DFT results

Compound  System  Method  Remark  Result
HfCp(NMe2)3 adsorbed on fluorinated bixbyite Y2O3(111), with 3.1 bridging F per nm²  coverage 0.52 per nm², intact  RPBE-D3//r2SCAN+rVV10  not checked against measurements  binding energy to the surface (negative if bound) -1.35 eV
the (10-16) twin boundary in WC-type TaN  -  PBEsol + Landauer transport  the same calculation in r2SCAN missed its lab check on pure metals' clean boundaries; sensitive to the cell, as the crystal has few channels  RA 148 fΩ m²; average probability of electron reflection 82.7 %; conductance per area from the Landauer formula 0.005582 ×10¹⁵ S/m²
SrTiO₃ (amorphous)  reaction Sr-O + H2 → Sr-H + H-O of one molecule with one Sr-O bond, at a representative 2.36 Å Sr–O bond, with the attacked Sr coordinated by 8 O, and the leaving O by 1 Ti and 3 Sr at 102°, 110° and 118° to that bond  r2SCAN on r2SCAN+rVV10 geometries  barely checked against measurements; a learned potential made the glass; other bonds change too; probably about 0.2 eV too low, to judge by coupled cluster on molecules; the search is unsure in glasses with a metal; reducing the cations instead may be far more favourable; the attacked bond doesn't fully break  transition-state energy relative to the gas-phase molecule and pristine glass 1.83 eV
baddeleyite-type HfO₂  Al_Hf-In_Hf, charge -1, spin 1/2, about C1 symmetry, nucleus: Hf with 7 O at 2.07 to 2.21 Å, 3.13 Å from the atom with the most spin  r2SCAN on HSE06 geometries  this charge is never the stable one; the isotropic part lacks core polarization  A_iso(¹⁷⁷Hf) -8.27 MHz; dipolar ¹⁷⁷Hf hyperfine coupling constant T (A∥ = a_iso + 2T) -0.35 MHz
zinc-blende SiGe  point defect Mnᵢ, an ordered alloy, charge +1, spin 2, about C3v symmetry, nucleus: Ge with 4 Si at 2.40 Å, 4.8 Å from the atom with the most spin  DD-PBE0 on HSE06 geometries  -  Voronoi spin population of the atom 0.001 electrons
GaAlAs2 (P-4m2) with Zn on 3.12% of the Al sites (3.4×10²⁰ cm⁻³)  ordered alloy, periodic array of neutral dopants, at the undoped r2SCAN lattice, no spin-orbit coupling  DFT-r2SCAN  the same calculation in HSE06 missed its lab check  Burstein–Moss shift ΔEBM (undoped host, rigid bands, same hole concentration) 0.169 eV; optical effective mass of the undoped host at the same hole concentration in the rigid-band approximation 0.467 m_e; unscreened ħω_p (undoped host, rigid bands, same hole concentration) 1.00 eV
amorphous oxide with a metal composition of In:Ga:Zn = 2:1:2  Ga atom (bonded to 5 O; 3.84 Å from the defect) at an O vacancy holding one H (charge -1; as H on metal; the missing O was bonded to 1 In, 1 Ga and 1 Zn; nearest metals Ga at 1.8 Å, Zn at 1.9 Å, Zn at 2.5 Å, In at 2.7 Å and Ga at 3.6 Å)  DFT-r2SCAN  not checked against measurements; a learned potential made the glass; it may ionize in a larger cell; metals trap two of the electrons, and in HSE06 such forms are almost never as stable as charge +1; without the cell's charged background, about 0.2 eV higher per unit of positive charge; with the core hole its sign may differ  ΔEB(Ga 1s, initial state) with respect to the pristine-film Ga average -0.01 eV; defect-induced initial-state shift in the Ga 1s binding energy of the same atom -0.15 eV
short-circuited TiN(111)/Al₀.₆₇Sc₀.₃₃N(0001)/TiN(111) capacitor with a wurtzite film and Ti-terminated electrodes  8 cation planes thick, ordered alloy with zigzag chains of the rarer cation, rock-salt TiN strained to fit the film, abrupt single-domain model, polarized from bottom to top, with one added N atom in the layer of cation plane 6 from the bottom, one per 55 Å², neutral cell, planes counted from the interface that the polarization points away from  r2SCAN+rVV10  not checked against measurements; the electrode is strained by up to 5.6%  average cation charge from Bader analysis in cation layer 7 2.23 e; average cation charge from Bader analysis in cation layer 8 1.78 e
ruthenium (0001) surface, bare before adsorption, with 1.3 × 10¹⁴ I atoms/cm² adsorbed  periodic surface cell, 0.76 nm² in area  r2SCAN+rVV10  from a provisional projection  pre-modification mean ICOHP of the Ru-Ru back bonds that survive, at surface Ru that becomes bonded to 1 added I -1.57 eV; mean ICOHP of the intact Ru–Ru back bonds after modification, for surface Ru bonded to 1 added I -1.49 eV
transition state 2 of the aqueous-phase Ti(OH)₃-OTi(OH)₃ + HF reaction (Ti–O scission, cluster model of TiO₂)  6 further explicit waters, etchant at 1 mol/L, a path on which the metal first binds the new group; at this point: Ti-O breaks  B3LYP-D4/C-PCM  -  distance between the central Ti and the leaving O 2.984 Å; absolute value of the imaginary frequency 44 cm⁻¹
first transition state in the aqueous oxidation of the Si-H bond of SiH(OH)2-H by peracetic acid  3 further explicit waters, etchant at 1 mol/L, multistep oxidation; at this point: Si-O forms and 3 H transfers  ωB97M-V/SMD//B3LYP-D4  -  WBI of the Si–H bond to the leaving group 0.84; net atomic charge of the silicon centre from intrinsic atomic orbitals 1.36 e; net atomic charge of the leaving H from IAO population analysis -0.24 e; WBI of the forming Si–O bond 0.39
Nb diffusion along the Σ11 [11̄0] symmetric tilt boundary with a (113) boundary plane in fcc Ir  -  DFT-r2SCAN  this method missed its lab check  total activation energy for diffusion along [11̄0] 2.76 eV; total activation energy for diffusion along [332̄] 3.81 eV; activation energy in the easiest direction minus the bulk value -1.60 eV; Qgb − Qv + E_seg (minimum over directions, E_seg < 0 for segregation) -1.69 eV
the aqueous oxidation of the Si-H bond of SiH2(CH3)-H (a cluster model of hydrogen-rich SiC or SiCO) by peracetic acid  3 further explicit waters, etchant at 1 mol/L, multistep oxidation  PBE0-D3(BJ)/SMD//B3LYP-D4  this method missed its lab check  reactant-complex free energy at 25 °C, referenced to the free reactants 20.9 kJ/mol; G_rel of the 1st TS (forming Si–O bond, 25 °C, zero at separated reactants) 121.4 kJ/mol; ΔG(INT) vs. separated reactants (adduct, 25 °C) 111.3 kJ/mol; G(TS2) − G(separated reactants) for H–O bond making, Si–H and O–O bond breaking and H transfer at 25 °C 126.6 kJ/mol; ΔGPC relative to isolated reactants (T = 25 °C) -406.2 kJ/mol
La,V-codoped polar orthorhombic Hf₀.₅Zr₀.₅O₂ (Pca2₁) with 9.38% La and 9.38% V on the cation sites  mechanically free, single Hf₁₃Zr₁₃La₃V₃O₆₄ SQS, monodomain, long axis as 1, polarization as 3, sign of P taken from the fluorite reference  r2SCAN+rVV10  not checked against measurements; the polar phase is strongly distorted; uncertain, as one strain is very soft; functionals disagree widely  piezoelectric tensor component d33 -7.7 pm/V
SiCO glass without hydrogen (carbon content 9 at.%, represented by Si₄₂C₁₀O₆₄)  reaction Si-O + CH3OH → Si-OCH3 + H-O of one molecule with one Si-O bond, transition state of attack on Si bonded to 3 O and 1 C at one representative 1.67 Å bond, displacing O bonded to 2 Si at 131° to that bond  r2SCAN+rVV10  the glass is a bond-switching model  imag. freq. (rest of host fixed) 489 cm⁻¹; Si···O separation of the attacked centre and the leaving atom 2.04 Å; Si···O separation of the attacked centre and the guest molecule's O 1.86 Å; d(O_molecule–H_transferred) 1.22 Å; O···H distance (leaving atom to transferred atom) 1.14 Å
a shorted capacitor of wurtzite Zn0.67Mg0.33O (0001) between B-ended TiB2(0001) electrodes  8 cation planes thick, ordered alloy with zigzag chains of the rarer cation, AlB2-type TiB2 strained to fit the film, abrupt single-domain model, planes counted from the interface that the polarization points away from  r2SCAN+rVV10  not checked against measurements; the electrode is strained by up to 7.3%; an electrode reconstructed  average cation charge from Bader analysis in cation layer 1 1.41 e; average cation charge from Bader analysis in cation layer 2 1.40 e; average cation charge from Bader analysis in cation layer 3 1.41 e; average cation charge from Bader analysis in cation layer 4 1.40 e; average cation charge from Bader analysis in cation layer 5 1.40 e; average cation charge from Bader analysis in cation layer 6 1.40 e
fifth intermediate in the aqueous cleavage of the Ge-O bond of GeF3-OSi(OH)3 (a cluster model of a silicate of Ge) by H3PO4  3 further explicit waters, etchant at 1 mol/L, associative path; at this point: adduct  B3LYP-D4/C-PCM  -  distance between the central Ge and the leaving O 1.993 Å
diamond cubic Si  Pt_Si-Sn_Si, charge +1, spin 1/2, about Cs symmetry, nucleus: Si with 1 Pt at 2.34 Å and 3 Si at 2.34 to 2.39 Å, 4.04 Å from the atom with the most spin, mean of 2 alike  r2SCAN on HSE06 geometries  the isotropic part lacks core polarization  Fermi-contact hyperfine coupling a for silicon-29 -15.4 MHz; anisotropic ²⁹Si hyperfine constant b (A∥ = a + 2b) -6.76 MHz
Rh(111) (clean surface)  Br atom (bonded to Ti, and to 2 Rh of the surface; one of 2 alike) of intact adsorbed TiBr4, coverage = 1.01/nm2  RPBE ΔSCF on r2SCAN+rVV10 geometries  its lab check passed, but had no case like this; partly dissociated, with a bond stretched by over 18%  Br 3d5/2 binding energy (referenced to the Fermi level, calibrated to one measured line) 69.12 eV
4H-SiC(000-1), with one H on each top C atom  etch step (*Si)3CH + F2(g) → (*Si)2CHF + *SiF (F2 breaking the C-Si back bond), 0.98 nm² cell  HSE06-D3(BJ)//r2SCAN+rVV10  on the hexagonally stacked one of this polytype's two terraces  theoretical thin-slab bandgap (before the etch step, surface states included) 3.52 eV; vacuum-referenced highest occupied eigenvalue of the slab prior to the step -4.48 eV; position of the slab's lowest empty level prior to reaction, with the vacuum level set to zero -0.96 eV; theoretical Eg (thin slab with surface states, after the step, any gaseous product desorbed) 3.47 eV; highest occupied energy level of the slab relative to vacuum after the reaction step and removal of any gaseous product -5.24 eV; position of the slab's lowest empty electronic level after the step and loss of any gaseous product (vacuum level set to zero) -1.78 eV
organosilica glass (SiCOH) with Si:CH3 = 3:1 (model composition Si₃₀C₁₀O₅₅H₃₀)  reaction Si-CH3 + HBr → Si-Br + CH4 of one molecule with one Si-CH3 bond, one bond chosen for a low TS, 1.84 Å long, coordination 3 O + 1 C at the attacked Si and 3 H + 1 Si at the leaving C, angles to the bond at that C 111°, 111°, 111°  PBE0-D3(BJ) on r2SCAN+rVV10 geometries  the glass is a bond-switching model  theoretical supercell bandgap at the Γ point prior to insertion of the molecule 7.95 eV; theoretical supercell band gap at Γ with the unreacted molecule nearby 7.33 eV; theoretical Γ-point band gap of the cell at the transition state 5.40 eV; theoretical cell bandgap at the Γ point after the reaction 7.51 eV
adsorbate-free rutile-type SnO₂(110)  ordered monolayer of the phosphonic acid C11H26NO3P (R-PO(OH)2 → RPO3H* + H*, R = 11-aminoundecyl, H* on a surface anion)  rev-vdW-DF2  not checked against measurements; sensitive to the slab's thickness; a small difference, which magnifies errors; at one density or more, a proton has passed between the heads, so the equation gives their average form; at one density or more, protons moved, so the layer isn't quite the equation's product  ΔE_rxn per additional molecule for a coverage change from 2.33 to 3.11 nm⁻² (exothermic if negative) -3.2 eV
a-Ga-Zn-O (cation ratio Ga:Zn = 2:1)  Ga atom (neighbours O at 1.87, 1.92, 1.96 and 2.08 Å; H at 1.61 Å; nearest metal Zn at 2.86 Å; 1.61 Å from the defect) at an O vacancy with one H 2.5 Å away (charge -1; as H on metal; the missing O was bonded to 2 Ga and 2 Zn; the metals nearest to the vacant site are Zn at 1.6 Å, Ga at 2.1 Å, Ga at 2.2 Å, Zn at 2.4 Å and Ga at 3.6 Å)  DFT-r2SCAN  such values missed their lab check; a learned potential made the glass; metals trap two of the electrons  ⁷¹Ga quadrupole coupling C_Q (eQV_zz/h) -21.5 MHz; EFG asymmetry parameter η 0.76
alpha-Ge  B_Ge-Liᵢ, at the measured lattice, charge 0, C3v symmetry, local vibrational mode: the 3rd highest of 4, 2-fold degenerate  DFT-PBEsol  may depend on the cell's size and k-points  mode frequency (harmonic) 378 cm⁻¹
oxygen interstitial (O_i) in a-In-Ga-Zn-O with In:Ga:Zn = 4:1:1  site hosting a peroxo group at defect charge 0, one O neighboring Zn at 2.01 Å and In at 2.21 and 2.65 Å, its partner In at 2.20 and 2.26 Å, Fermi level at the bottom of the conduction band, with respect to 1/2 O₂  DFT-HSE06  a learned potential made the glass; not checked against measurements, and a related check on crystals missed; a single hole may be bound too weakly; one site in one model; includes a lasting rearrangement of the glass  E^f (q = -1) 0.34 eV
amorphous In-Ga-Zn oxide (In:Ga:Zn = 3:1:1)  In atom (with a share of the trapped electrons; neighbours O at 2.08, 2.26 and 2.45 Å; H at 2.03 Å; nearest metal Ga at 2.71 Å; 1.5 Å from the defect) at an O vacancy with one H 2.7 Å away (charge -1; as H on metal; the missing O was bonded to 2 In and 1 Ga; the metals nearest to the vacant site are In at 1.5 Å, Ga at 1.7 Å, In at 2.9 Å, Zn at 3.2 Å and In at 3.3 Å)  LAK ΔSCF on r2SCAN geometries  not checked against measurements; a learned potential made the glass; metals trap two of the electrons, and in HSE06 such forms are almost never as stable as charge +1; includes a lasting rearrangement of the glass; without the cell's charged background, about 0.2 eV higher per unit of positive charge  ΔEB(In 3d) with respect to the pristine-film In average -0.10 eV
clean wz-ZnO(101̄0) surface  ordered monolayer of the carboxylic acid C13H10O2 (R-COOH → RCOO* + H*, R = biphenyl-4-yl, H* on a surface anion), 1-molecule cell, 2.98 molecules/nm²  BEEF-vdW on rev-vdW-DF2 geometries  this kind of calculation missed its lab check; such changes were mostly too negative  vacuum level shift ΔE_vac on coating, excluding band bending -1.02 eV
complex of HfH₂(CH₃O)₂ with AlH₂(CH₃O) formed when HfH(CH₃O)₃ and AlH₃ exchange ligands in the gas phase  in the singlet electronic state  ωB97X-D3(BJ)  -  d(Al–O) for the bond formed by the reaction 1.82 Å; Mayer bond index of the Al-O bond that the reaction creates 0.67
the transition state of the gas-phase protolysis MgCp2 + HCl → MgCpCl + CpH  singlet path  ωB97X-D3(BJ)  -  absolute value of the imaginary frequency 103 cm⁻¹; Hirshfeld fragment charge (first reactant) -0.06 e
theta-Al₂O₃  Be_Al-Va_Al, in the lowest-lying minimum on its diffusion path  DFT-PBEsol  the pair may not be bound; a rival form or path lies close; not checked against measurements  relaxation volume of the defect with charge -4, electron chemical potential at the VBM -3.8 Å³; relaxation volume for q = -4, EF at the CBM -32.5 Å³
platinum interstitial in amorphous Ni₅₀Zr₅₀  initial guess: largest voids, structure relaxed, mean across sites  DFT-r2SCAN  a learned potential made the glass  q_Bader(Pt) at the lowest-barrier saddle point -1.76 e; volume enclosed by the zero-flux surfaces around Pt at the lowest-barrier hop's saddle point 24.5 Å³; magnetic moment on Pt at the transition state for the lowest-energy-barrier hop 0 μ_B; distance between Pt and the closest neighboring atom at the saddle point of the lowest-barrier jump 2.52 Å
a-Ga-Zn-O (cation ratio Ga:Zn = 5:1)  Ga atom (neighbours O at 1.85, 1.85, 1.86 and 1.92 Å; nearest metal Ga at 3.00 Å; 2.15 Å from the defect) at an O vacancy with one H 2.3 Å away (charge 0; as H on metal; the missing O was bonded to 3 Ga; the metals nearest to the vacant site are Ga at 1.8 Å, Ga at 2.0 Å, Ga at 2.2 Å, Ga at 3.1 Å and Zn at 3.4 Å)  DFT-r2SCAN  a learned potential made the glass; this form is never the stable one in HSE06  integrated s spin density within the atom's PAW sphere 0.002 electrons; spin-up minus spin-down p occupancy of the atom's PAW sphere 0.010 electrons; d-orbital spin population in the atom's PAW sphere 0.008 electrons